DFT results

GaAs (space group F-43m) doped with 6.9×10²⁰ cm⁻³ N occupying 3.12% of the As sublattice, periodically repeated neutral dopants, lattice constants fixed at the undoped r2SCAN values, no SOC; LAK on r2SCAN geometries (remark: not checked against measurements); host-band free-carrier count per dopant 0.00
In-doped β-Ga2O3 (C2/m, 1.67% of Ga sites substituted, 6.3×10²⁰ cm⁻³), neutral dopant in a periodic supercell, site coordinated by 6 O, undoped r2SCAN lattice parameters, without SOC; r²SCAN (remark: not checked against measurements); host-band free-carrier count per dopant 0.00
InAs (space group F-43m) doped with 5.6×10²⁰ cm⁻³ Bi occupying 3.12% of the As sublattice, ordered neutral dopants, r2SCAN+rVV10 lattice parameters of the pristine host, spin-orbit coupling neglected; LAK on r2SCAN geometries (remark: not checked against measurements); host-band free-carrier count per dopant 0.00
4H-SiC (space group P6₃mc) with 0.781% of the Si atoms replaced by Sn (3.8×10²⁰ cm⁻³), uncharged dopants in a regular array, each on a hexagonal site next to 4 carbon atoms, r2SCAN lattice as before doping, 3m symmetry at the dopant, SOC ignored; LAK on r2SCAN geometries (remark: not checked against measurements; another form is close in energy, and other methods may prefer it); host-band free-carrier count per dopant 0.00
Pb-doped Ge (Fd-3m, 6.8×10²⁰ cm⁻³, 1.56 at.% substitutional Pb), periodically repeated neutral dopants, lattice constants fixed at the undoped r2SCAN values, no SOC, L-point conduction band edge; LAK on r2SCAN geometries (remark: not checked against measurements); host-band free-carrier count per dopant 0.00
Ge-substituted 4H-SiC (P63mc, 2.78% of Si atoms replaced, dopant density 1.3×10²¹ cm⁻³), uncharged dopants in a regular array, each on a hexagonal site next to 4 carbon atoms, r2SCAN lattice as before doping, 3m symmetry at the dopant, SOC ignored; LAK on r2SCAN geometries (remark: not checked against measurements; another form is close in energy, and other methods may prefer it); host-band free-carrier count per dopant 0.00
4H-SiC (space group P6₃mc) with 0.781% of the Si atoms replaced by Te (3.8×10²⁰ cm⁻³), uncharged dopants in a regular array, each on a hexagonal site next to 4 carbon atoms, r2SCAN lattice as before doping, 3m symmetry at the dopant, SOC ignored; TASK on r2SCAN geometries (remark: not checked against measurements; another form is close in energy, and other methods may prefer it; one dopant per cell can't show mixed charge states); host-band free-carrier count per dopant 0.00
crystalline InGaZnO4 (R3m) at a substitutional Tl doping level of 1.4×10²¹/cm³ (Ga-site fraction 11.1%), host crystal with unmixed Ga and Zn layers at its undoped r2SCAN lattice constants, regularly spaced neutral dopants, without spin-orbit effects; LAK on r2SCAN geometries (remark: not checked against measurements); host-band free-carrier count per dopant 0.00
InGaZnO4 (R3m) with Ca on 25% of the Zn sites (3.1×10²¹ cm⁻³), crystal with Ga and Zn in separate layers, periodic array of neutral dopants, at the undoped r2SCAN lattice, no spin-orbit coupling; HSE06 on r2SCAN geometries (remark: not checked against measurements); host-band free-carrier count per dopant 0.00; calculated undoped host band gap 2.996 eV; calculated HOMO–LUMO gap of the doped supercell over the sampled k-points 3.373 eV
β-Ga2O3 (C2/m) with substitutional Se_O at a concentration of 1.6×10²¹ cm⁻³ (2.78% of O sites), periodic array of neutral dopants, site beside 3 Ga (1 of them tetrahedral), at the undoped r2SCAN lattice, no spin-orbit coupling; r²SCAN (remark: not checked against measurements); host-band free-carrier count per dopant 0.00
bulk SnO2 (P42/mnm) in which Ge substitutes for 4.17 mol% of the Sn (dopant density 1.1×10²¹ cm⁻³), periodically repeated neutral dopants, lattice constants fixed at the undoped r2SCAN values, no SOC; TASK on r2SCAN geometries (remark: not checked against measurements); host-band free-carrier count per dopant 0.00
Sn-substituted 4H-SiC (P63mc, 2.78% of Si atoms replaced, dopant density 1.3×10²¹ cm⁻³), uncharged dopants in a regular array, each on a hexagonal site next to 4 carbon atoms, r2SCAN lattice as before doping, 3m symmetry at the dopant, SOC ignored; TASK on r2SCAN geometries (remark: not checked against measurements; another form is close in energy, and other methods may prefer it); host-band free-carrier count per dopant 0.00
crystalline InGaZnO4 (R3m) at a substitutional Lu doping level of 1.4×10²¹/cm³ (In-site fraction 11.1%), host crystal with unmixed Ga and Zn layers at its undoped r2SCAN lattice constants, regularly spaced neutral dopants, without spin-orbit effects; r²SCAN (remark: not checked against measurements); host-band free-carrier count per dopant 0.00
Si3Ge in the P-4m2 structure with 6.25% substitution of Ge by Sn (7.5×10²⁰ cm⁻³), ordered alloy, neutral dopants in a periodic supercell, undoped r2SCAN lattice parameters, without SOC; TASK on r2SCAN geometries (remark: not checked against measurements); host-band free-carrier count per dopant 0.00
SiGe (F-43m) with C on 3.7% of the Ge sites (8.7×10²⁰ cm⁻³), ordered alloy, periodic array of neutral dopants, at the undoped r2SCAN lattice, no spin-orbit coupling; r²SCAN (remark: not checked against measurements); host-band free-carrier count per dopant 0.00
Ge (Fd-3m) with C on 0.463% of the Ge sites (2.0×10²⁰ cm⁻³), periodic array of neutral dopants, at the undoped r2SCAN lattice, no spin-orbit coupling, conduction band edge taken at L; LAK on r2SCAN geometries (remark: not checked against measurements); host-band free-carrier count per dopant 0.00
SiGe (space group F-43m) doped with 7.3×10²⁰ cm⁻³ Sn occupying 3.12% of the Ge sublattice, ordered alloy, neutral dopants in a periodic supercell, undoped r2SCAN lattice parameters, without SOC; r²SCAN (remark: not checked against measurements); host-band free-carrier count per dopant 0.00
InGaZnO4 (R3m) with Be on 11.1% of the Zn sites (1.4×10²¹ cm⁻³), crystal with Ga and Zn in separate layers, periodic array of neutral dopants, at the undoped r2SCAN lattice, no spin-orbit coupling; HSE06 on r2SCAN geometries (remark: not checked against measurements); host-band free-carrier count per dopant 0.00; calculated undoped host band gap 2.995 eV; calculated HOMO–LUMO gap of the doped supercell over the sampled k-points 3.044 eV
β-Ga2O3 (C2/m) with substitutional S_O at a concentration of 1.6×10²¹ cm⁻³ (2.78% of O sites), periodic array of neutral dopants, site beside 3 Ga (1 of them tetrahedral), at the undoped r2SCAN lattice, no spin-orbit coupling; TASK on r2SCAN geometries (remark: not checked against measurements); host-band free-carrier count per dopant 0.00
InGaZnO4:Y (R3m) at a doping concentration of 7.7×10²⁰ cm⁻³ (6.25% of Ga replaced), host crystal with unmixed Ga and Zn layers at its undoped r2SCAN lattice constants, regularly spaced neutral dopants, without spin-orbit effects; LAK on r2SCAN geometries (remark: not checked against measurements); host-band free-carrier count per dopant 0.00
InAs:Al (F-43m, [Al] = 1.1×10²¹ cm⁻³, 6.25% of the In sublattice), ordered neutral dopants, r2SCAN+rVV10 lattice parameters of the pristine host, spin-orbit coupling neglected; LAK on r2SCAN geometries (remark: not checked against measurements); host-band free-carrier count per dopant 0.00
SnO2 (tetragonal, P42/mnm) with 2.08% Ge occupancy of the Sn site (5.7×10²⁰ cm⁻³), periodically repeated neutral dopants, lattice constants fixed at the undoped r2SCAN values, no SOC; LAK on r2SCAN geometries (remark: not checked against measurements); host-band free-carrier count per dopant 0.00
crystalline InGaZnO4 (R3m) at a substitutional Ce doping level of 3.1×10²¹/cm³ (In-site fraction 25%), host crystal with unmixed Ga and Zn layers at its undoped r2SCAN lattice constants, regularly spaced neutral dopants, without spin-orbit effects; HSE06 on r2SCAN geometries (remark: not checked against measurements; one dopant per cell can't show mixed charge states); host-band free-carrier count per dopant 0.00
Te-substituted 4H-SiC (P63mc, 2.08% of C atoms replaced, dopant density 1.0×10²¹ cm⁻³), periodic array of neutral dopants, site beside 4 Si (hexagonal), at the undoped r2SCAN lattice, site symmetry m, no spin-orbit coupling; HSE06 on r2SCAN geometries (remark: not checked against measurements; another form is close in energy, and other methods may prefer it; one dopant per cell can't show mixed charge states); host-band free-carrier count per dopant 0.00